Calculated properties

* clean (111) surface of aluminum, Cl atom (bonded to Al of the surface) of the adsorbed product of the step TaCl5 → TaCl4* + Cl*, at a coverage of 0.91/nm²: r2SCAN+rVV10 (remark: the product may have lower forms) chlorine–aluminum bond distance to the surface 2.18 Å, vertical distance above the highest heavy atom of the adsorbate-free surface 2.5 Å
* amorphous HfO2 with a surface OH density of 6.7 nm⁻², Cl atom (bonded to Al; accepting an H bond from O) of intact adsorbed AlMeCl2, at a coverage of 0.84/nm²: r2SCAN+rVV10 (remark: one small patch, and a learned potential made the glass; partly dissociated, with a bond stretched by over 18%) length of the Cl–Al bond 2.32 Å, H···A hydrogen-bond length (accepted from O) 2.20 Å, vertical distance above the highest heavy atom of the adsorbate-free surface 0.4 Å